DFT results

[HSE06 hybrid DFT] MgSe in R3m, No. 160, (01-12) facet, outermost layer a half layer of Mg, subsurface Se and Se, from the bulk band edges: electron affinity χ = 3.32 eV